Simulation summary

lead-doped 4H-SiC (P6_3mc) containing 3.0×10²¹ cm⁻³ of substitutional Pb_Si (6.25% of that sublattice) (periodic supercell, dopant charge state q = 0, h site next to 4 C, undoped r2SCAN cell parameters, site point group 3m, SOC not included) was studied in r²SCAN (remark: not checked against measurements; another form is close in energy, and other methods may prefer it), where its CBM energy of the doped crystal relative to the pristine CBM, after alignment at the host cores equals 0.180 eV, its unfolded weight at the conduction band edge E_c equals 91 % and its Pb character at the bottom of the conduction band equals 4.8 %. GaN (P63mc) with Hg on 2.78% of the Ga sites (1.2×10²¹ cm⁻³) (periodic array of neutral dopants, at the undoped r2SCAN lattice, no spin-orbit coupling) was studied in r²SCAN (remark: not checked against measurements; its carriers are neither clearly free nor bound), where its CBM energy of the doped crystal relative to the pristine CBM, after alignment at the host cores equals -0.030 eV, its unfolded weight at the conduction band edge E_c equals 99 %, its Hg character at the bottom of the conduction band equals 2.4 % and its CBM spin splitting (minority − majority) equals 0.032 eV.